DFT results

compound & case & method & remark & summed spin population Σρ(C) [electrons] & summed spin population Σρ(F) [electrons] & summed spin population Σρ(Si) [electrons] \\
\hline
4H-CSi & interstitial F next to a vacant Si site, 4H host, h site of the Si sublattice, 0 charge state, spin-3/2, near-Cs symmetry & DD-PBE0 on HSE06 geometries & a state with opposed spins is lower; not HSE06's ground state & 2.67 & 0.13 & 0.20 \\